DFT results

| formula | system | functional | remark | result |
|---|---|---|---|---|
| Mo on Al's site in a stack of amorphous Al2O3 between Mo(110) electrodes | interface #1, 9.0 Å from the electrode's outermost atomic layer, in amorphous Al2O3, CN = 4 (O), 8.9×10¹³/cm² | DFT-HSE06 | one site in one model; includes a wider rearrangement of the stack; a lone defect's would differ; a hybrid's energy for a metal is a doubtful reference; not checked against measurements | formation energy at the electrode's Fermi level (against bcc Mo and fcc Al) 4.56 eV |
| W vacancy in a stack of amorphous HfO2 between W(110) electrodes with 6.2 more O per nm² | in the interfacial atomic layer of the electrode at interface 1, 2 O and 6 W nearest neighbours, areal density 8.8×10¹³ cm⁻² | DFT-PBEsol | one site in one model; includes a wider rearrangement of the stack; not checked against measurements | formation energy at the electrode's Fermi level (against bcc W) 0.89 eV |
| F on O's site in a stack of monoclinic HfO2(001) between TiN(111) electrodes | 2.2 Å from the electrode's outer plane at interface 1, at a site bonded to 2 Hf + 1 Ti, 6.3×10¹³ per cm² | DFT-PBEsol | one site in one model; not checked against measurements | E_f(EF,electrode) relative to molecular F2 and molecular O2 0.81 eV |
| V_O in TaN(001)/a-SiO2/TaN(001) with 4.0×10¹⁴ cm⁻² extra O | interface #1, 7.6 Å from the electrode's outermost atomic layer, in amorphous SiO2, CN = 2 (Si), 8.0×10¹³/cm² | DFT-HSE06 | one site in one model; not checked against measurements | E^f at EF of the metal electrode, vs. O2 molecules 5.92 eV; energy cost of taking O from this site to the nearer interface (negative = energy gain) 2.55 eV |
| Al on Si's site in a stack of amorphous SiO2 between W(110) electrodes with 1.8 more O per nm² | 9.5 Å from the electrode's outer plane at interface 1, in the amorphous SiO2, at a site bonded to 4 O, 8.8×10¹³ per cm² | DFT-r2SCAN | one site in one model; a lone defect's would differ; not checked against measurements | formation energy at the electrode's Fermi level (against fcc Al and Si) 0.12 eV |
| substitutional Y at the Si site in an amorphous SiO2 stack between Ru(0001) electrodes with 1.1 extra O/nm² | 2.6 Å from the outermost electrode plane at interface 1, site bonded to 4 O, 10.5×10¹³ cm⁻² | DFT-PBEsol | one site in one model; not checked against measurements | formation energy at the electrode's Fermi level (against hcp Y and Si) -1.75 eV |
| O vacancy in a stack of amorphous Al2O3 sandwiched between TiN(001) electrodes | interface #2, 5.3 Å from the electrode's outermost atomic layer, in amorphous Al2O3, CN = 3 (Al), 8.6×10¹³/cm² | LAK | one site in one model; not checked against measurements | E^f at EF of the metal electrode, vs. O2 molecules 5.99 eV; E_scav of this O onto an interior N site of the electrode, that N pushed towards or into the interface (negative = favourable) 6.56 eV; reaction energy for O scavenging from this site by an existing N vacancy in the electrode (negative = exothermic) 1.49 eV; energy cost of taking O from this site to the nearer interface (negative = energy gain) 1.31 eV |
| a Ti vacancy in a stack of monoclinic ZrO2(010) between TiN(001) electrodes with 5.5 more O per nm² | in the electrode's outer plane at interface 1, at a site bonded to 5 N + 1 O, 9.2×10¹³ per cm² | DFT-PBEsol | one site in one model; not checked against measurements | formation energy at the electrode's Fermi level (against hcp Ti) 5.04 eV |
| interstitial H in a stack of amorphous HfO2 and amorphous SiO2 between TiN(001) electrodes with 1.7 more O per nm² | 1.0 Å from the electrode's outer plane at interface 1 (with the amorphous HfO2), 8.6×10¹³ per cm² | DFT-PBEsol | one site in one model; its own relaxation would lower it; not checked against measurements | E^f at EF of the metal electrode, vs. H2 molecules 0.12 eV |
| interstitial oxygen in a stack of amorphous HfO2 sandwiched between TaN(001) electrodes with 4.8 more O atoms per nm² | depth in electrode 3.2 Å (from interface 1), sheet density 8.0×10¹³ cm⁻² | LAK | one site in one model; includes a wider rearrangement of the stack; not checked against measurements | E^f at EF of the metal electrode, vs. O2 molecules -2.49 eV |
| substitutional Ti_Zr in a TiN(111)/o-Hf0.5Zr0.5O2/TiN(111) stack | 2.8 Å from the outermost electrode plane at interface 1, site bonded to 6 O, 6.3×10¹³ cm⁻² | DFT-PBEsol | one site in one model; includes another atom's leaving its site; not checked against measurements | formation energy at the electrode's Fermi level (against hcp Ti and hcp Zr) 0.77 eV |
| Ta at Hf's lattice site in an m-HfO2(001) stack between TaC(001) electrodes | 3.3 Å from the electrode's outer plane at interface 1, in the monoclinic HfO2, at a site bonded to 1 C + 5 O, 7.5×10¹³ per cm² | DFT-r2SCAN | one site in one model; the defect moves or rebonds away from this site; includes another atom's leaving its site; includes a wider rearrangement of the stack; not checked against measurements | formation energy at the electrode's Fermi level (against bcc Ta and hcp Hf) 1.56 eV |